DFT results

We ran r2SCAN on Cu segregated to the Σ3 (112)[1-10] coherent twin STGB in body-centred cubic W (W-site substitution, solute areal density 1.36 nm⁻²) and found that its shortest Cu-W contact is 2.68 angstrom, its Cu solute Bader net charge is -0.30 e and its dilation normal to the GB plane relative to the clean GB is -0.03 angstrom.